First-principles data

[transition-state theory on optB88-vdW//r²SCAN+rVV10] amorphous Al2O3 surface with an OH density of 7.2 nm⁻², reaction O-[C6H12BO2]* + MoCl5 → O-MoCl4* + [C6H12BO2]Cl at a full inhibitor layer of pinacolborane (bound by HBpin + H* → BC6H12O2* + H2; 2.7 per nm²), less one molecule per cell,, lateral cell area 1.11 nm², under 10 Pa of gas (remark: not checked against measurements; an unconfirmed saddle; one patch of a glass that a learned potential made; the slab has a lower form; with estimated vibrations): Arrhenius activation energy referenced to the adsorbed state at 400 °C = 1.05 eV, log10[k(400 °C)/s⁻¹] for the adsorbed precursor state reacting = 6.1, lg(k_rev/s⁻¹), T = 400 °C = 10.2, log10 γ (γ = reaction probability per collision) at 400 °C = -2.8
[transition-state theory on r²SCAN+rVV10] clean (0001) surface of ruthenium, reaction Ru(tmm)(CO)3 → Ru(tmm)(CO)2* + CO* (Ru(tmm)(CO)3 = tricarbonyl(trimethylenemethane)ruthenium) at a full inhibitor layer of 1-octanethiol (bound by OctSH → C8H17S* + ½ H2; 5.7 per nm²), less one molecule per cell,, lateral cell area 1.57 nm², under 10 Pa of gas (remark: not checked against measurements; from a constrained structure, not a true saddle; the inhibitors move aside, over an unknown barrier; the reference layer relaxed to a lower form; the top may be a constrained point on the way into the layer; with estimated vibrations): Arrhenius activation energy referenced to the adsorbed state at 250 °C = 1.16 eV, log10(A / s⁻¹) for the reaction from the adsorbed state at 250 °C = 12.1, log10[k(250 °C)/s⁻¹] for the adsorbed precursor state reacting = 0.9, lg(k_rev/s⁻¹), T = 250 °C = -9.5, log10 γ (γ = reaction probability per collision) at 250 °C = -14.1
[transition-state theory on r²SCAN+rVV10] clean (111) surface of platinum, reaction MoCl5 → MoCl4* + Cl* at a full inhibitor layer of butanal (bound by butanal → C4H7O* + ½ H2; 5.4 per nm²), lateral cell area 1.67 nm², under 10 Pa of gas (remark: not checked against measurements; the adsorbed precursor is ionized, so this holds only at about one per cell; the inhibitors move aside, over an unknown barrier; the reference layer relaxed to a lower form; with estimated vibrations): Arrhenius activation energy referenced to the adsorbed state at 400 °C = 1.35 eV, log10(A / s⁻¹) for the reaction from the adsorbed state at 400 °C = 11.9, log10[k(400 °C)/s⁻¹] for the adsorbed precursor state reacting = 1.8, lg(r_f / s⁻¹) per site, reverse reaction excluded, T = 400 °C = -5.0
[transition-state theory on r²SCAN+rVV10] clean (111) surface of copper, reaction CoCp(CO)2 → C7H4CoO2* + H* (by C-H scission; CoCp(CO)2 = dicarbonyl(cyclopentadienyl)cobalt), lateral cell area 0.88 nm², under 10 Pa of gas (remark: this method missed its lab check on sticking probabilities; a structure isn't fully relaxed): Arrhenius activation energy referenced to the adsorbed state at 250 °C = 1.10 eV, log10(A / s⁻¹) for the reaction from the adsorbed state at 250 °C = 13.3, log10[k(250 °C)/s⁻¹] for the adsorbed precursor state reacting = 2.7